Simulation summary

## hexagonal close-packed Al, (10-11) slab, 19.6 Å thick film
TASK results
WF: 4.0 eV
expt.: Al (phase not stated): work function = 4.28 eV (electrode, literature value used for barrier calculation)

## mitrofanovite Pt3Te4 in R-3m, Li substituting for Pt (next to 3 Pt and 3 Te), 1 in 12
PBEsol results
substitutional energy: 0.6 eV

## Zr2TaSi2 in P4/mbm
BEEF-vdW results
remark: doubtful: the average over energy may be far from the value at the Fermi level itself, and can even change the other way
density of states N(E) averaged over approximately EF ± 0.4 eV: 0.484 states/eV per atom

## Zr2ZnN in Cmcm, (001) slab, 6.6 Å thick film
PBEsol results
computed bandgap energy: 0.0 eV

## Nb5B2As in Fmmm
rev-vdW-DF2 results
density of states N(E) averaged over approximately EF ± 0.4 eV: 0.322 states/eV per atom

## KIrS2, (11-20)-cut slab, thickness ≈ 11 Å, indices referred to the ordered cell, Rb substituted for the outermost K
HSE06 results
ionisation energy: 3.5 eV

## BaScAuTe3 in Cmcm
AM05 results
computed bandgap energy: 0.3 eV

## Hf3NbAl2C2 in P3m1, Ge-on-Al substitution (next to 6 Al, 3 Hf and 3 Nb), substituted fraction x = 1/8
MS-B86bl results
remark: doubtful: it includes the strain energy of another functional's geometry
substitutional energy: -0.4 eV

## Zr6C5 in C2/m
HSE06 results
density of states N(E) averaged over approximately EF ± 0.4 eV: 0.205 states/eV per atom

## V5MnFe4 in P4/mmm, (110) surface, 4.0 Å film
r2SCAN results
remark: doubtful
density of states N(E) averaged over approximately EF ± 0.2 eV: 0.779 states/eV per atom
degree of spin polarisation around EF: -23.58 %
largest atomic spin magnetic moment: 3.387 μB

## MgLa3Pt2AuIn2 in Amm2, Hg-on-In substitution, substituted fraction x = 1/8
r2SCAN results
density of states N(E) averaged over approximately EF ± 0.4 eV: 0.611 states/eV per atom

## SiGe in P1, neutral Ge vacancy (site 3 of 7), cell size N_atoms = 28
Hartree-Fock results
remark: doubtful: the run may have ended in a false, metastable or unconverged electronic or spin state
total spin magnetic moment of the cell: 0.500 μB
largest atomic spin magnetic moment: 0.232 μB

## La2Rh4AuAs3 in P-4m2, neutral Rh vacancy (site 3 of 3), cell size N_atoms = 30
r2SCAN+SOC results
density of states N(E) averaged over approximately EF ± 0.4 eV: 0.583 states/eV per atom

## KIn2ClBr2 in I4/mmm, neutral Br vacancy, 30-atom cell, from the pure elements
PBEsol results
energy of formation: 2.7 eV

## AgCuCdSiTe4 in I-4, Au-on-Cd substitution, substituted fraction x = 1/5
HSE06 results
computed electronic gap between occupied and empty levels: 0.000 eV

## Rb2CdSnTe4 in I-42m, (100) slab, 8.8 Å thick film
PBEsol results
computed bandgap energy: 1.3 eV